ωB97M-V//r2SCAN+rVV10 run on SrF2 surface with (111) orientation, reaction Sr(CH3)* + F* + Al(CH3)3(g) → Sr(CH3)2* + AlF(CH3)2(g) at a top Sr atom (originally bonded to 7 F), lateral cell area of 1.29 nm² (remark: not checked against measurements) finished: energy of reaction for ligand uptake = 1.03 eV
HSE06-D3(BJ)//r2SCAN+rVV10 run on NiCl2(10-14) plus one NiCl2 unit, reaction Ni(PMe3)* + PMe3(g) → Ni(PMe3)2* at the added Ni atom (originally bonded to 4 Cl), lateral cell area of 1.44 nm² (remark: not checked against measurements; another spin state is close in energy) finished: energy of reaction for ligand uptake = -1.16 eV
rev-vdW-DF2//r2SCAN+rVV10 run on clean monoclinic HfO2(-111) surface, reaction Hf(OiPr)2* + iPrOH(g) → Hf(OiPr)3* + H* (on O) at a top Hf atom (originally bonded to 6 O), lateral cell area of 1.31 nm² (remark: not checked against measurements; a state may be metastable; crowded by its periodic images) finished: energy of reaction for ligand uptake = -0.40 eV
RPBE//r2SCAN+rVV10 run on fluorine-terminated bixbyite-type In2O3(111) with a F surface density of 3.4 nm⁻², reaction In* + pyridine(g) → In(py)* (py = pyridine) at a top In atom (originally bonded to 3 O and 3 F), lateral cell area of 1.78 nm² (remark: not checked against measurements; a state may be metastable) finished: energy of reaction for ligand uptake = 0.25 eV
HSE06-D3(BJ)//r2SCAN+rVV10 run on fluorinated α-Al2O3(0001), with 15.3 F per nm², reaction Al* + F* + SiBr4(g) → AlBr* + SiFBr3(g) at a top Al atom (originally bonded to 3 O and 3 F), 1.37 nm² cell (remark: not checked against measurements) finished: energy of reaction for ligand uptake = 0.76 eV
r2SCAN+rVV10 run on YF3(010), reaction Y(Me2amd)* + F* + H(Me2amd)(g) → Y(Me2amd)2* + HF(g) (Me2amd = N,N'-dimethylacetamidinate) at a top Y atom (originally bonded to 8 F), 1.66 nm² cell (remark: not checked against measurements; a state may be metastable) finished: energy of reaction for ligand uptake = 0.81 eV
rev-vdW-DF2//r2SCAN+rVV10 run on alpha-AlF3 (01-12), 5-fold coordinated site, reaction Al(CH3)* + F* + CH4(g) → Al(CH3)2* + HF(g) at a top Al atom (originally bonded to 5 F), lateral cell area of 1.92 nm² (remark: not checked against measurements; a state may be metastable) finished: energy of reaction for ligand uptake = 3.02 eV
rev-vdW-DF2//r2SCAN+rVV10 run on fluorinated (-111)-oriented slab of monoclinic HfO2 with 18.3 × 10¹⁴ fluorine atoms per cm², reaction Hf(acac)2* + F* + Hacac(g) → Hf(acac)3* + HF(g) at a top Hf atom (originally bonded to already come out onto the surface, 6.3 Å from its site, and has 6 F), 1.31 nm² cell of a rebuilt version of the surface (remark: not checked against measurements; crowded by its periodic images; the surface has many rebuilt forms, and lower ones may exist; the surface is metastable, as it has a lower form) finished: energy of reaction for ligand uptake = 0.02 eV